Computed values

amorphous phase of In-Ga-Zn-O with 4:2:3 cation stoichiometry, O atom (bonded to 4 In; 3.80 Å from the defect) at an O vacancy with one H 3.5 Å away (charge -1; as H on metal; the missing O was bonded to 3 In and 1 Zn; the metals nearest to the vacant site are In at 1.9 Å, In at 2.2 Å, In at 2.2 Å, In at 2.4 Å and Zn at 2.9 Å) by HSE06 on r2SCAN geometries (remark: such values missed their lab check; a learned potential made the glass; it may ionize in a larger cell; metals trap two of the electrons, and in HSE06 such forms are almost never as stable as charge +1) → ¹⁷O NMR quadrupolar coupling parameter C_Q 1.83 MHz
InGaZnO₄ (amorphous, low density, 4.75 g/cm³), In atom (with a share of the trapped electrons; neighbours O at 2.11, 2.13 and 2.13 Å; nearest metal Ga at 2.63 Å; 1.46 Å from the defect) at an O vacancy (charge 0; the missing O was bonded to 2 In and 1 Ga; nearest metals In at 1.5 Å, Ga at 1.7 Å, Zn at 2.5 Å, In at 2.7 Å and Ga at 3.0 Å) by DFT (r2SCAN) (remark: such values missed their lab check, which had only other elements; a learned potential made the glass; includes a lasting rearrangement of the glass) → ¹¹⁵In NMR quadrupolar coupling parameter C_Q -264 MHz, η (EFG) 0.78
polar Pca2₁ ZrO₂ containing Sc on 12.5% of cation sites together with compensating O-site vacancies on 3.12% of O sites, (001) film, +2% biaxial strain, one Zr₂₈Sc₄O₆₂ SQS by DFT (PBEsol) (remark: not checked against measurements; the polar phase is strongly distorted) → unit-cell parameter a 5.323 Å, unit-cell parameter b 5.154 Å, c 5.032 Å
zinc-blende indium(III) phosphide [F4̄3m], Ga_{P} center, defect charge 0, total spin 1, approximate point group C3v by r2SCAN on HSE06 geometries (remark: the ground state is unsure) → total spin population on the Ga atoms 0.60 electrons, total spin population on the In atoms 0.60 electrons, total spin population on the P atoms 0.80 electrons
monoclinic zirconium oxide, nearest-neighbor Cl_{O}–Ca_{Zr} pair, charge -2, spin 1/2, on the O site with 3 Zr at a mean 2.09 Å, about C1 symmetry, nucleus: Zr with 6 O at 2.05 to 2.29 Å and 1 Cl at 2.47 Å, with the most spin by DD-PBE0 on HSE06 geometries (remark: not checked against measurements) → CQ(⁹¹Zr) 29.1 MHz
SiCl₄* dissociation to SiCl₃* + Cl* on the (110) face of Si-terminated Mo₃Si carrying 3.7 N(CH₃)₂ per nm², slab cell with a surface area of 1.35 nm² by harmonic transition-state theory on r2SCAN+rVV10//rev-vdW-DF2 (remark: the same calculation in rev-vdW-DF2 missed its lab check on clean surfaces' barriers; the search may have missed a lower arrangement of the layer; DFT didn't follow the whole path; may be too fast, as any rise to the separated fragments isn't counted) → 200 °C forward rate constant, log10(k/s⁻¹) -0.7, 300 °C forward rate constant, log10(k/s⁻¹) 1.4, 400 °C forward rate constant, log10(k/s⁻¹) 3.0, log10 of the reactive uptake coefficient at 300 °C, excluding site blocking by the layer -11.8
bare (1̄11) surface of monoclinic HfO₂, band of the antisymmetric C-H stretch of CH3 bonded to Si (3 modes per cell) at the reacting site after the step SiMe2(NMe2)2 → SiMe2(NMe2)* + NMe2*, 1.3 nm² per periodic cell by DFT (PBEsol) (remark: not checked against measurements; the product may have lower forms; rough, from few k-points) → infrared band strength per cell, summed over the two in-plane axes 11 km/mol
amorphous Cu₅₀Zr₅₀ with one Cu atom replaced by Ga, average over sites by PBEsol on r2SCAN geometries (remark: not checked against measurements; a learned potential made the glass; some hops end in hardly any well; only 1 site gave a value; sites were chosen for an easy hop of the host's atom) → Em into a neighbouring V_Cu 0.34 eV
wurtzite cadmium selenide [P6₃mc], Bi_{Cd} center by r2SCAN+rVV10 with HSE06 band edges + a hydrogenic model with r2SCAN's band mass (remark: spin-orbit coupling matters here, and is left out) → (+1/0) level relative to the valence band maximum 1.57 eV, (+1/0) level's depth below the conduction band minimum 0.02 eV
S/β-Si₃N₄(0001) (single adatom, clean surface) by HSE06//r2SCAN+rVV10 (remark: the same calculation in r2SCAN+rVV10 missed its lab check on barriers; the adatom is metastable, as it's lower once it enters or rearranges the surface; it may sink or react before it hops; the surface is metastable, as it has a lower form) → Ea for hopping along the fast-diffusion direction 1.601 eV
hydroxylated (101) face of α-cristobalite SiO₂ with 4.9 OH nm⁻² present as single silanols, band of the umbrella of CH3 bonded to Si (3 modes per cell) at the reacting site after the step O-H* + SiMe3(NMe2) → O-SiMe3* + HNMe2, 1.6 nm² per periodic cell by r2SCAN+rVV10 (remark: such values missed their lab check in r2SCAN+rVV10; the product may have lower forms) → intensity-weighted harmonic frequency ΣI_iω_i/ΣI_i 1267 1/cm, harmonic freq. (deuterated, H → D) 1008 1/cm
tetragonal HfO₂:Ce (P42/nmc, Ce at 12.5% of cations), in-plane lattice fixed to the polar phase's (001) plane at -2% biaxial strain, most stable orientation of this phase, one Hf₂₈Ce₄O₆₄ special quasirandom structure by DFT (r2SCAN) (remark: the same calculation in r2SCAN+rVV10 missed its lab check; the tetragonal cell is distorted, and is tetragonal only on average; the cell is held, and may deform if free) → orientationally averaged static dielectric constant, clamped cell 29.7, static εr normal to the film (constant strain, C4 axis along the film normal) 20.4, minimum principal value of the static relative permittivity tensor at fixed strain 20.3, middle eigenvalue of the static dielectric tensor at fixed strain 32.2, ε_max^S (static, largest principal value) 36.5
amorphous phase of In-Ga-Zn-O with 1:4:1 cation stoichiometry, 12 In atoms, melt-quench model no. 6, without defects by DFT (r2SCAN) (remark: not checked against measurements; a learned potential made the glass) → mean initial-state In 1s BE shift of the 6 atoms with 5 O nearest neighbors (vs. the overall In mean) 0.11 eV, mean initial-state In 1s BE shift of the 4 atoms with 6 O nearest neighbors (vs. the overall In mean) -0.31 eV
amorphous ZnSnO3, reaction Zn-O + HF → Zn-F + H-O of one molecule with one Zn-O bond, at one 1.99 Å bond picked as typical, with the attacked Zn bonded to 4 O, and the leaving O to 4 Zn at angles of 90°, 109° and 113° to the bond by r2SCAN+rVV10 (remark: this method missed its lab check on reaction energies; a learned potential made the glass; other bonds change too; the search is unsure in glasses with a metal; the molecule falls apart with no barrier) → ΔrG at 25 °C and gas partial pressures of 1 bar each 0.46 eV, ΔrG at 400 °C and gas partial pressures of 1 bar each 1.05 eV, ΔrG at 900 °C and gas partial pressures of 1 bar each 1.80 eV
amorphous In-Ga-Zn oxide (In:Ga:Zn = 1:1:2), O atom (bonded to 1 In, 2 Ga and 1 Zn; 3.28 Å from the defect) at an O vacancy (charge +2; the missing O was bonded to 2 In and 1 Ga; nearest metals In at 2.3 Å, In at 2.3 Å, Ga at 3.2 Å, Ga at 3.3 Å and Ga at 3.3 Å) by HSE06 on r2SCAN geometries (remark: such values missed their lab check; a learned potential made the glass; includes a lasting rearrangement of the glass) → ¹⁷O NMR quadrupolar coupling parameter C_Q 4.29 MHz
regular Si atom (as a self-trapping site) near the interface of amorphous HfO2 on amorphous SiO2, within a-SiO₂, 2.2 Å beyond interface 1, first shell of 4 O by hybrid DFT (HSE06) (remark: one site in one model) → spin-only total magnetic moment of the supercell, charge state -1 1 Bohr magnetons, highest Hirshfeld atomic spin density, on Si, q = -1 0.59 Bohr magnetons